{"formula": "Si(110), with one F on each top Si atom", "case": "etch step (*Si)(*SiF)2SiF + H2O(g) → (*Si)(*SiF)2Si(OH) + HF(g) (H2O replacing F), 1.25 nm² cell", "xc": "rev-vdW-DF2//r2SCAN+rVV10", "remark": "not checked against measurements; includes a rearrangement after desorption", "desorption energy E_des of the volatile product [eV]": -0.20}
{"formula": "β-phase Si₃N₄(0001) at coverages of 6.0 NH₂ nm⁻² and 6.0 NH nm⁻²", "case": "reaction N-H* + N-B(NH2)2* → (N)2B(NH2)* + NH3 (condensation; following N-H* + BCl3 → N-BCl2* + HCl and then N-BCl2* + NH3 → N-BCl(NH2)* + HCl and then N-BCl(NH2)* + NH3 → N-B(NH2)2* + HCl; the grafted B is bonded to one NH of the surface), cell area 1.50 nm²", "xc": "r2SCAN+rVV10", "remark": "not checked against measurements; includes a rearrangement after desorption", "volatile by-product desorption energy [eV]": -0.12}
{"formula": "amorphous SiO₂ terminated by -OSi(CH₃)₃ at 2.1 nm⁻² and -OH at 2.1 nm⁻²", "case": "etch step (*O)3Si(OH) + HF(g) + H2O(g) → (*O)2SiF(OH) + *OH + H2O(g) (HF breaking the Si-O back bond, with H2O as the proton's relay), reaction site: Si, initial bonds to O: 1.60, 1.61, 1.62 and 1.65 Å, bond broken: 1.61 Å, cell area: 1.45 nm²", "xc": "r2SCAN+rVV10", "remark": "not checked against measurements; a better way to the gas may need less; one patch of a glass that a learned potential made; one site of one small amorphous model; the product is barely a minimum", "desorption energy E_des of the volatile product [eV]": 0.45}
{"formula": "β-Ga₂O₃(010) slab with a fluorinated surface holding 11.6 F per nm²", "case": "ligand transfer F* + SiF3Cl → Cl* + SiF4, which hands Cl to a top Ga atom (originally bonded to 3 F and 2 O), 1.37 nm² supercell", "xc": "r2SCAN+rVV10", "remark": "not checked against measurements; includes a rearrangement after desorption; the ligand ends on another atom; the surface is metastable, as it has a lower form", "ΔE_des of the gaseous product [eV]": -0.20}
{"formula": "Ge(100)-(2×1):H, one H per surface dimer atom", "case": "reaction Ge-H* + SiH(NMe2)3 → Ge-SiH(NMe2)2* + HNMe2 (ligand exchange on a hydrogen-ended surface), 1.28 nm² supercell", "xc": "ωB97M-V//r2SCAN+rVV10", "remark": "not checked against measurements; includes a rearrangement after desorption", "energy of desorption of the gaseous product [eV]": -0.09}